Calculated properties

Within DFT (PBEsol), the (10-11) face of RhPt<sub>4</sub> intermetallic (R-3m, no. 166) (7.1 Å thin film) is found to have a surface energy per unit area of 2.26 J/m².
Within vdW-DF-C09, Hf2TaS4Se2 (P-3m1) is found to have a N(E) within ~0.4 eV of E<sub>F</sub> of 0.264 states/eV per atom.
Within DFT (PBEsol), Sc<sub>2</sub>ZrNiAu<sub>2</sub>Al<sub>3</sub> (Amm2, no. 38) is found to have a N(E) within ~0.2 eV of E<sub>F</sub> of 0.417 states/eV per atom, a Voigt–Reuss–Hill shear modulus of 60.81 GPa, a VRH-averaged elastic modulus E of 157.3 GPa, an isotropic Poisson ratio (VRH) of 0.293, a polycrystalline longitudinal elastic wave velocity v<sub>l</sub> of 5.204 km/s and a S-wave velocity of the polycrystalline material of 2.815 km/s.
Li<sub>2</sub>AlGaTe<sub>2</sub>Se<sub>2</sub> (P1, no. 1) was studied in r2SCAN meta-GGA, where its formation enthalpy equals -0.98 eV/atom.
Within MACE-MPA-0 (machine-learned potential), a W-on-Hf substitution in HfFe<sub>4</sub>Al intermetallic (F-43m, no. 216) (sublattice concentration 1/4) is found to have an energy of substitution of 1.50 eV.
A neutral Ga-on-P antisite (next to 3 Ga and 1 In) in In2Ga4P3Sb3 (P3m1) (48-atom cell, from the pure elements) was studied in optPBE-vdW (remark: doubtful: it includes the strain energy of another functional's geometry), where its ΔE<sub>f</sub> equals 1.09 eV.
the scandium silver telluride ScAgTe<sub>2</sub> (P-3m1, no. 164) was studied in DFT (PBEsol), where its Voigt–Reuss–Hill shear modulus equals 23.04 GPa, its VRH-averaged elastic modulus E equals 61.57 GPa, its elastic stiffness constant C<sub>11</sub> equals 90.55 GPa, its elastic stiffness constant C<sub>12</sub> equals 45.12 GPa, its elastic stiffness constant C<sub>13</sub> equals 49.51 GPa and its elastic stiffness constant C<sub>33</sub> equals 96.31 GPa.
Within DFT (PBEsol), ErCrO<sub>3</sub> (erbium chromite) (Pnma, no. 62) is found to have a net spin moment of 1.12 μB/atom.